formula  space group  system  functional  remark  result
Mo3Ru7  P-6m2, No. 187  -  PET-OMat-S (machine-learned potential)  -  elastic stiffness constant C44 118.3 GPa; ν (Hill average) 0.307; longitudinal wave speed cL in a polycrystal 6.110 km/s; polycrystalline transverse sound velocity 3.227 km/s; elastic-constant Debye temperature TD 441.9 K
CdO  Pm-3m  -  WC  -  electronic DOS in a window of about ±0.2 eV centered on the Fermi energy 0.286 states/eV per atom; mean Fermi speed 1.595 10⁵ m/s
H2PbSr3  Cmcm, No. 63  -  ωB97X  -  calculated VBM–CBM gap 3.86 eV
GeOSr3  Pnma, No. 62  (001) in-plane biaxial strain of -0.75%  r2SCAN-L  -  calculated VBM–CBM gap 0.57 eV
Ta4V3  P6/mmm, No. 191  -  PET-MAD-S 1.6 (machine-learned potential)  without LO-TO splitting  highest Γ-point phonon frequency 252 1/cm
AgBa2GaO4  P4/mmm, No. 123  cell parameters taken from Ba2ScAgO4  r2SCAN  -  polycrystalline shear modulus in the Voigt-Reuss-Hill approximation 32.21 GPa; Young's modulus E in the Hill approximation 82.80 GPa; elastic stiffness constant C11 99.68 GPa; elastic stiffness constant C12 38.17 GPa; elastic stiffness constant C13 45.21 GPa
CoFeMn  Pnma, No. 62  -  MEAM (force field)  -  cell volume per atom 11.6 Å3/atom
Pd8Ta  I4/mmm, No. 139  -  PBEsol  -  compression modulus 216 GPa